Simulation summary

The (11-20) face of trigonal Cd2ZnSe3 (space group P3m1) (thickness t = 8.4 Å) was studied in r2SCAN+rVV10, where its surface energy equals 0.44 J/m².

The (100) surface of Y5CS5 (space group C2/m) (11.5 Å film) was studied in r2SCAN+rVV10 (remark: doubtful: it includes the strain energy of another functional's geometry), where its surface energy equals 1.54 J/m².

Within vdW-DF2, the (11-20) surface of CsPbTlBr6 (space group P312) (15.1 Å film) (remark: doubtful: it includes the strain energy of another functional's geometry) is found to have a surface energy of 0.11 J/m².

The (10-11) face of rhombohedral Ta6Mo (space group R-3) (thickness t = 8.2 Å) was studied in mBEEF (remark: doubtful: it includes the strain energy of another functional's geometry), where its surface energy equals 2.78 J/m².

The (110) face of tetragonal MoCr4 (space group I4/m) (thickness t = 9.1 Å) was studied in PBEsol, where its surface energy equals 3.68 J/m².

Within SevenNet-l3i5 (machine-learned potential), the (100) surface of AcHO2 (space group P21) (8.5 Å film) (remark: doubtful) is found to have a surface energy of 0.45 J/m².

Within PET-OMat-S (machine-learned potential), the (100) face of α-thorium tetrachloride (thickness t = 6.4 Å) (remark: doubtful: the cells may differ in a second way, such as a distortion that only some of them made, so their differences needn't come from the stated change) is found to have a surface energy of 0.03 J/m².

Within HSE06, the (010) face of monoclinic InAu2SnBi (space group C2/m) (thickness t = 8.9 Å) (remark: doubtful: it includes the strain energy of another functional's geometry) is found to have a surface energy of 0.47 J/m².

The (100) face of tetragonal YCu2Ga2 (space group P4/nmm) (thickness t = 6.1 Å) was studied in LDA, where its surface energy equals 1.64 J/m².

Within HSE06, the (100) face of tetragonal Ti2TaNbN4 (space group I4/mmm) (thickness t = 8.6 Å) (remark: doubtful: it includes the strain energy of another functional's geometry) is found to have a surface energy of 1.30 J/m².

Within r2SCAN, the (010) face of monoclinic ordered CdS0.75Te0.25 (space group Cm) (thickness t = 6.4 Å) is found to have a surface energy of 0.35 J/m².

The (001) face of tetragonal ZrTiGe (space group I4/mmm) (thickness t = 7.4 Å) was studied in r2SCAN, where its surface energy equals 1.72 J/m².

Within HSE06, the (110) face of monoclinic Co4PtNi8 (space group C2/m) (thickness t = 9.6 Å) (remark: doubtful: it includes the strain energy of another functional's geometry) is found to have a surface energy of 1.75 J/m².

The (100) surface of ScRhPtIn (space group I-4m2) (12.8 Å film) was studied in MACE-MPA-0 (machine-learned potential), where its surface energy equals 1.29 J/m².

Within r2SCAN+D3(BJ)-ATM, the (110) face of orthorhombic GaAlNP (space group Pmc2_1) (thickness t = 15.2 Å) is found to have a surface energy of 0.92 J/m².

Within PBEsol, the (001) face of monoclinic Hg3ZrSe2Br6 (space group P2_1/c) (thickness t = 6.8 Å) is found to have a surface energy of 0.23 J/m².

Within r2SCAN+D4, the (010) face of monoclinic LaCO (space group C2/m) (thickness t = 7.9 Å) (remark: doubtful: it includes the strain energy of another functional's geometry) is found to have a surface energy of 0.98 J/m².

Within SevenNet-l3i5 (machine-learned potential), the (001) face of orthorhombic V2Pd3 (space group Cmcm) (thickness t = 8.7 Å) is found to have a surface energy of 1.22 J/m².

Within r2SCAN, the (010) face of orthorhombic InGa2AsSb2 (space group Imm2) (thickness t = 12.9 Å) is found to have a surface energy of 0.51 J/m².

The (111) face of cubic AuAg3In8 (space group Pm-3m) (thickness t = 3.8 Å) was studied in optB88-vdW (remark: doubtful: it includes the strain energy of another functional's geometry), where its surface energy equals 0.61 J/m².

Within r2SCAN, the (010) surface of YbF3 (space group Pnma) (10.1 Å film) is found to have a surface energy of 0.61 J/m².

The (101) surface of Ti4FeRh (space group P4/mmm) (8.6 Å film) was studied in PBEsol, where its surface energy equals 2.44 J/m².

The (11-20) face of rhombohedral In5NP2Sb2 (space group R3m) (thickness t = 6.3 Å) was studied in PET-OMat-S (machine-learned potential) (remark: doubtful: the cells may differ in a second way, such as a distortion that only some of them made, so their differences needn't come from the stated change), where its surface energy equals 0.32 J/m².

The (10-10) face of rhombohedral CaLa2ZrO6 (space group R-3) (thickness t = 6.9 Å) was studied in HSE06, where its surface energy equals 0.99 J/m².